Computed values

PET-OMat-S (machine-learned potential) gives NbAlBi in No. 9 a VRH shear modulus G of 39.61 GPa, an E_VRH of 103.0 GPa, a ν_H of 0.300, an isotropic aggregate V_P of 4.107 km s⁻¹, a v_t (polycrystal) of 2.196 km s⁻¹ and a θ_D from elastic constants of 260.0 K.

PET-MAD-S 1.6 (machine-learned potential) predicts that YScIn2N4 in R-3m (R-3m order with 33% unlike pairs) has a VRH shear modulus G of 109.8 GPa, an E_VRH of 272.6 GPa, a highest zone-center phonon frequency of the computed cell of 614.9 1/cm and an E − E(R3m ordering) of 0.066 meV atom⁻¹.

SevenNet-0 (machine-learned potential) predicts that GaAlNP in No. 156 has a VRH shear modulus G of 26.22 GPa, an E_VRH of 69.08 GPa, a C11 of 78.96 GPa, a C12 of 28.87 GPa, a C13 of 70.11 GPa and a C33 of 179.6 GPa.

SevenNet-0 (machine-learned potential) gives InGaSbAs in I212121 a VRH shear modulus G of 16.34 GPa, an E_VRH of 43.57 GPa, a ν_H of 0.333, a Vickers hardness (empirical model) of 2.468 GPa, an isotropic aggregate V_P of 3.504 km s⁻¹ and a v_t (polycrystal) of 1.754 km s⁻¹.

MACE-MPA-0 (machine-learned potential) predicts that Ga₂AlInAsBi₃ in No. 8 has a VRH shear modulus G of 14.97 GPa and an E_VRH of 39.99 GPa.

PET-OMAD-S (machine-learned potential) gives ZnIn in No. 12 a VRH shear modulus G of 14.15 GPa, an E_VRH of 38.93 GPa, a ν_H of 0.376, an isotropic aggregate V_P of 3.107 km s⁻¹, a v_t (polycrystal) of 1.385 km s⁻¹ and a θ_D from elastic constants of 170.6 K.

PBE predicts that ordered Zr₀.₅Hf₀.₅O₂ in No. 65 has a VRH shear modulus G of 99.40 GPa, an E_VRH of 257.1 GPa, a ν_H of 0.293, an isotropic aggregate V_P of 6.847 km s⁻¹ and a v_t (polycrystal) of 3.704 km s⁻¹.

PBEsol gives Al4PBi2Sb in Pmm2 a VRH shear modulus G of 27.73 GPa and an E_VRH of 71.05 GPa.

MACE-MPA-0+D3(BJ) (machine-learned potential) gives In₄PAs₂Sb in No. 156 a VRH shear modulus G of 20.14 GPa, an E_VRH of 53.90 GPa, a C11 of 81.99 GPa, a C12 of 47.30 GPa, a C13 of 34.00 GPa and a C33 of 106.1 GPa.

PBEsol gives ferroelectric LiTaO3 in R3c a VRH shear modulus G of 88.72 GPa, an E_VRH of 216.3 GPa, a C11 of 230.5 GPa, a C12 of 51.00 GPa, a C13 of 82.46 GPa and a C33 of 271.4 GPa. Measurements on LiTaO3 (R3c) find a shear modulus of 92.02 GPa (trigonal, 298 K, Hill average of measured adiabatic single-crystal elastic constants), a Young's modulus of 200 GPa (approximate value), a C11 of 232.8 GPa (single crystal), a C12 of 47 GPa (single crystal, 298 K, constant field), a C13 of 80 GPa (single crystal, 298 K, constant field) and a C33 of 275 GPa (trigonal, single crystal, constant electric field).

MACE-MPA-0 (machine-learned potential) gives Sn₄PbGe₅ in No. 160 a VRH shear modulus G of 14.77 GPa, an E_VRH of 39.67 GPa, a C11 of 63.36 GPa, a C12 of 30.84 GPa, a C13 of 28.60 GPa and a C33 of 78.07 GPa.

MACE-MPA-0 (machine-learned potential) predicts that Rb₃K₃Ag₂O₂ in No. 47 has a VRH shear modulus G of 10.28 GPa, an E_VRH of 24.49 GPa and an E − E(P4̄m2 ordering) of -1.393 meV atom⁻¹.

PET-MAD-S 1.6 (machine-learned potential) predicts that B₅P₄Sb in No. 44 has a VRH shear modulus G of 139.0 GPa, an E_VRH of 322.9 GPa, a ν_H of 0.162, a Vickers hardness (empirical model) of 20.99 GPa, an isotropic aggregate V_P of 9.398 km s⁻¹ and a v_t (polycrystal) of 5.970 km s⁻¹.

PET-OMat-S (machine-learned potential) gives MgCdCu₂O₄ in No. 6 a VRH shear modulus G of 21.28 GPa and an E_VRH of 59.71 GPa.

MACE-MPA-0 (machine-learned potential) predicts that FeCoB2 in I-4m2 has a VRH shear modulus G of 144.2 GPa, an E_VRH of 360.8 GPa, a C11 of 337.3 GPa, a C12 of 205.3 GPa, a C13 of 163.7 GPa and a C33 of 439.4 GPa.

GFN1-xTB (tight binding) predicts that ordered Sn₀.₅Ge₀.₂₅Si₀.₂₅ in No. 115 has a VRH shear modulus G of 15.84 GPa, an E_VRH of 43.99 GPa, a C11 of 82.78 GPa, a C12 of 60.32 GPa, a C13 of 55.31 GPa and a C33 of 84.05 GPa.